First-principles data

reaction cyclo[CCHCHCHCHCH]* → CHCHCHCHCHC* on Si-terminated tetragonal MoSi2(112); optB88-vdW//rev-vdW-DF2 (remark: not checked against measurements); ΔE_rxn (species adsorbed separately) 0.75 eV